Computed values

Q: What does DFT-r2SCAN give for Al2Mg3Zn4 (space group C2/m)?
A: The mean Bader charge (Mg) is 1.57 e, the mean Bader charge (Zn) is -1.18 e and the mean Bader charge (Al) is -0.01 e.

Q: What does DFT-r2SCAN give for GeMg2Ru2Sn (space group P4mm)?
A: The colour CIELAB (L*) is 76, the colour CIELAB (a*) is 1, the colour CIELAB (b*) is 10 and the colour CIELAB (C*) is 10.

Task: estimate the r²SCAN+rVV10 result for C13H13AgN2O2S (space group P-1).
Answer: electron mass (at 8° from the normal to the bc plane) 2.0 m_e, electron mass (at 18° from [011]) 11 m_e and electron mass (at 13° from [01−1]) 20 m_e

Task: estimate the DFT-r2SCAN result for Ti5B2Se (space group I4/mcm).
Answer: mean Bader charge (Ti) 1.09 e, mean Bader charge (B) -1.83 e and mean Bader charge (Se) -1.81 e

Q: What does DFT-r2SCAN give for Sn-119 Moessbauer spectrometry of SbSnTi6 (space group Amm2)?
A: The isomer shift against CaSnO3 or SnO2 (Sn) is 1.51 mm/s, the quadrupole splitting (Sn) is -0.25 mm/s, the field gradient Vzz (Sn) is 2.87 ×10²¹ V/m² and the field gradient's asymmetry (Sn) is 0.67.

Q: What does r²SCAN+rVV10 give for HRbTe (space group Amm2)?
A: The hole mass (along a) is 0.62 m_e, the hole mass (along c) is 3.3 m_e and the hole mass (along b) is 3.4 m_e.

Q: What does DFT-r2SCAN give for GeLa2Ni2 (space group Immm)?
A: The nearest neighbours (Ni–Ge) is 2.59 Å and the nearest neighbours (La–Ni) is 2.92 Å.

Task: estimate the r²SCAN+rVV10 result for BiLa2Mg (space group P4/mmm).
Answer: quadrupole coupling size (Mg) 7.71 MHz, highest NQR line (Mg) 2.31 MHz, field gradient Vzz (Bi) 33.1 ×10²¹ V/m², field gradient's asymmetry (Bi) 0.01, quadrupole coupling size (Bi) 337 MHz and highest NQR line (Bi) 56.2 MHz

Task: estimate the DFT-r2SCAN result for HORb (space group Cmc21).
Answer: field gradient Vzz (Rb) 2.11 ×10²¹ V/m², field gradient's asymmetry (Rb) 0.31, quadrupole coupling size (Rb) 6.80 MHz, highest NQR line (Rb) 3.45 MHz, field gradient Vzz (O) 12.3 ×10²¹ V/m² and field gradient's asymmetry (O) 0.04

Task: estimate the r²SCAN+rVV10 result for C22H16Cl2CuN8O8 (space group P-1).
Answer: nearest neighbours (C–H) 1.08 Å, nearest neighbours (C–N) 1.33 Å, nearest neighbours (O–Cl) 1.44 Å and nearest neighbours (Cu–N) 1.98 Å

Task: estimate the DFT-r2SCAN result for Co3Mg2Si (space group R-3m).
Answer: net magnetic moment 0.0 μB per atom

Q: What does DFT-r2SCAN give for Ca2ScRh4Sb3 (space group P-4m2)?
A: The electrons per atom (filled shells, Sb 5p) is 3.7 and the band centre from the Fermi level (filled shells, Sb 5p) is -3.82 eV.